Simulation summary

Zn₃CrN₄ in Pmn2₁ by G0W0 from r²SCAN (with r²SCAN's spin-orbit coupling added) => theoretical direct bandgap Eg,dir (G0W0 with SOC) 2.40 eV, theoretical ΔEg (direct minus fundamental, SOC-corrected G0W0) 0.36 eV